Calculated properties

Formula & Symmetry & System & Theory & Calculated VBM–CBM gap [eV] \\
\hline
Be₂Hf & P6/mmm, hexagonal & - & optB86b-vdW & 0.00 \\
TlNbOBr₄ & C2, monoclinic & isolated sheet, 1-layer & DFT-HSE06 & 1.98 \\
Ag₄Cu & - & thin film exposing the (0001) face, around 11 Å thick, {111} surface in the parent cubic setting, substitutional Au on the outermost Ag sites & PBEsol+D3 & 0.00 \\
CoPtNi₂ & I4/mmm, tetragonal & (100) face, film 7.2 angstroms in thickness & DFT-HSE06 & 0.00 \\